Computed values

Q: What does r2SCAN+rVV10 give for non-crystalline Zn0.36Ga0.33W0.17In0.14O1.575 (remark: a learned potential made the glass)?
A: The Cahill-Pohl minimum thermal conductivity at 300 K is 0.81 W/(m K), the Cahill-Pohl minimum thermal conductivity at high temperature is 0.88 W/(m K), the longitudinal speed of sound is 4.29 km/s and the transverse speed of sound is 2.25 km/s.

Q: What does r2SCAN with HSE06's shift give for non-crystalline As18Ge21Se14Te47 (remark: a learned potential made the glass)?
A: The refractive index at 1550 nm is 3.840.

Task: estimate the hybrid DFT (HSE06) result for Ti on Si's site in amorphous Na2Si2O5 (mean over sites) (remark: this method failed its lab check; a learned potential made the glass; HSE06 spreads holes too much in silica; the carrier often lies away from the defect).
Answer: transition level above valence band (+1/0) 0.36 eV and transition level below conduction band (+1/0) 4.86 eV

Q: What does DFT (r2SCAN) give for non-crystalline Zn0.73In0.13Hf0.09Sn0.05O1.205 (remark: a learned potential made the glass)?
A: The static dielectric constant is 15.361.